Formula, Space group, Method, Average volume per atom [Å³ per atom]
CoO4V, C2/m, r2SCAN+U, 10.9